First-principles data

monoclinic HfO2 (P21/c), Pb on Hf's site, charge -1, spin 1/2, about C1 symmetry, nucleus: O with 2 Hf at 2.02 to 2.04 Å and 1 Pb at 2.29 Å, 2.29 Å from the atom with the most spin | r2SCAN on HSE06 geometries (remark: this charge is never the stable one) | quadrupole coupling eQVzz/h of ¹⁷O 1.05 MHz | net spin on the atom (in its Voronoi cell) 0.063 electrons
silicon carbodiimide nitride (Si$_{2}$CN$_{4}$) (Aea2), iron-on-silicon substitution (Fe$_{\mathrm{Si}}$), μ_Fe − μ_Fe(elemental) = -0.31 eV, μ_Si − μ_Si(elemental) = -2.98 eV | r2SCAN with HSE06 band edges (remark: the host itself is unstable; the chemical potentials are unsure; an unsure finite-size correction; not checked against measurements) | formation energy with Fermi level at valence band top (charge -3) 14.39 eV
OH-decorated Ge dangling bond with three Ge back-bonds near the Al$_{2}$O$_{3}$/Ge(001) interface, 0.3 Å below the upper Al$_{2}$O$_{3}$/Ge(001) interface (interface 1), in the Ge | r²SCAN (remark: one site in one model; shallow levels aren't counted; a lower structure may be missing; the passivant also bonds to other atoms; includes a wider rearrangement of the stack) | stable charge across the gap of Ge 0.00 e
bare Cu(111) slab, O atom (bonded to C and Si, and to Cu of the surface) of intact adsorbed SiPh(OMe)3, surface coverage 0.67 nm⁻² | r2SCAN+rVV10 | bond length O-C 1.44 Å | bond length O-Si 1.63 Å | bond length O-Cu (to the surface) 2.33 Å | height above the adsorbate-free surface's top heavy atom 2.4 Å
amorphous Ga2O3, O atom (bonded to 3 Ga at 1.83 to 2.18 Å), defect-free, quenched sample 8 | HSE06 on r2SCAN geometries (remark: such values missed their lab check; a learned potential made the glass) | quadrupole coupling C_Q of ¹⁷O 6.11 MHz
amorphous Ga-Zn-O with Ga:Zn = 5:1, Ga atom (bonded to 5 O; 3.81 Å from the defect) at an O vacancy with one H 2.4 Å away (charge -1; as H on metal; the missing O was bonded to 3 Ga; the metals nearest to the vacant site are Ga at 1.5 Å, Ga at 1.7 Å, Ga at 2.1 Å, Ga at 3.1 Å and Zn at 3.4 Å) | LAK on r2SCAN geometries (remark: such values missed their lab check; a learned potential made the glass; metals trap two of the electrons) | quadrupole coupling C_Q of ⁷¹Ga -19.6 MHz
(101) surface of α-cristobalite SiO$_{2}$ with 4.9 Q³ silanols/nm², band of the O-H stretch of hydrogen-bonded OH bonded to Si (the higher in wavenumber of 2 such; one mode per cell) at the reacting site after the step O-H* + SiMe3(OMe) → O-SiMe2(OMe)* + CH4, in-plane cell area of 1.6 nm² | GGA-PBEsol (remark: not checked against measurements; the product may have lower forms) | infrared intensity (per cell, field normal to the surface) 220 km/mol
a-In–Ga–Zn–O with cation ratio In:Ga:Zn = 1:3:6, Zn atom (neighbours O at 1.90, 1.90 and 2.00 Å; H at 1.63 Å; nearest metal Zn at 2.82 Å; 1.63 Å from the defect) at interstitial H (charge -1; as H on metal; nearest metals Zn at 1.6 Å, Zn at 1.7 Å, Zn at 2.8 Å, Zn at 2.8 Å and Ga at 2.9 Å) | HSE06 ΔSCF on r2SCAN geometries (remark: not checked against measurements; a learned potential made the glass; usually not the lowest form at this charge; includes a lasting rearrangement of the glass; without the cell's charged background, about 0.2 eV higher per unit of positive charge) | core-level Zn 2p binding-energy shift (relative to its element's mean in the defect-free film) -0.33 eV
Al2SbAs (P-4m2), O on As's site, an ordered alloy | HSE | distance from the O atom to its nearest neighbour, Al (charge +1) 1.90 Å | displacement of the O atom from the lattice site (charge +1) 0.65 Å | distance from the O atom to its nearest neighbour, Al (charge -1) 1.85 Å | displacement of the O atom from the lattice site (charge -1) 0.91 Å
MoO$_{2}$Br$_{2}$(ads) on Si-terminated t-MoSi$_{2}$(112) (I precoverage = 5.6 nm⁻²), in-plane cell area 1.24 nm² | rev-vdW-DF2 (remark: the surface itself rearranges; the layer rearranges into a higher form than its reference, and a lower one may exist; the search may have missed a lower arrangement of the layer) | Mo-O bond length within the adsorbate 2.03 Å
corundum (aluminium oxide), silicon-on-aluminum substitution neighboring a silicon-on-aluminum substitution (Si$_{\mathrm{Al}}$–Si$_{\mathrm{Al}}$), charge +1, spin 1/2, about C1 symmetry, nucleus: O with 1 Si at 1.73 Å and 3 Al at 1.89 to 2.10 Å, 1.73 Å from the atom with the most spin | DD-PBE0 on HSE06 geometries (remark: this charge is never the stable one; the sign means little, as η is near 1) | quadrupole coupling eQVzz/h of ¹⁷O 2.96 MHz
elementary step CH$_{3}$OH(ad) → CH$_{3}$O(ad) + H(ad) on acac-modified Ru(10$\bar{1}$5) (ligand density 1.8 nm⁻²), 1.69 nm² cell, acac: acetylacetonate | harmonic transition-state theory on RPBE//rev-vdW-DF2 (remark: the barrier may be too high, as the path starts above the reactants' lowest state; any barrier to entering the layer is left out) | log10 of the reaction probability per collision from the gas (300 °C, if the layer doesn't block it) -5.6
4H-SiC (P63mc), Ga on Si's site next to Ti on Si's site, 4H polytype, charge 0, spin 1/2, on the hexagonal site of Si and the quasi-cubic site of Si, about Cs symmetry, nucleus: Ga with 4 C at 1.98 to 2.05 Å, part of the defect, 2.02 Å from the atom with the most spin | HSE (remark: probably depends on the cell's size) | quadrupole coupling eQVzz/h of ⁶⁹Ga 25.0 MHz | field-gradient asymmetry η 0.36 | net spin on the atom (in its Voronoi cell) 0.029 electrons | net s spin on the atom (in its PAW sphere) -0.006 electrons | net p spin on the atom (in its PAW sphere) 0.033 electrons | net d spin on the atom (in its PAW sphere) 0.014 electrons
the reaction NH3* → NH2* + H* on Ru/Si-terminated CsCl-type RuSi(110) precovered with 6.2 N per nm², 0.97 nm² cell | r2SCAN+rVV10//rev-vdW-DF2 (remark: not checked against measurements; the surface itself rearranges; an adsorbed state may be short-lived) | reaction energy (each species adsorbed separately) 0.66 eV
added oxygen atom in amorphous Ti$_{60}$Ni$_{40}$, single model cell, deepest site, distances to Ti of 1.99, 2.07, 2.07, 2.11, 2.14, 2.19 Å | r²SCAN (remark: a learned potential made the glass) | vibrational frequency of O in the fixed host (lowest of three modes) 389 cm⁻¹ | vibrational frequency of O in the fixed host (middle of three modes) 463 cm⁻¹ | vibrational frequency of O in the fixed host (highest of three modes) 536 cm⁻¹
beta-Si$_{3}$N$_{4}$ (0001) (clean surface), C atom (bonded to H, 2 C and Hf) of intact adsorbed HfCp(NMe2)3, surface coverage 0.67 nm⁻² | HSE06 ΔSCF on r2SCAN+rVV10 geometries (remark: not checked against measurements; the surface is metastable, as it has a lower form; partly dissociated, with a bond stretched by over 18%; at best metastable, as a reacted form is lower; less sure, as electrons probably drifted into a level that the hole pulls down) | core-level C 1s binding-energy shift (relative to C bonded to H, 2 C and Hf in gaseous HfCp(NMe2)3) -0.20 eV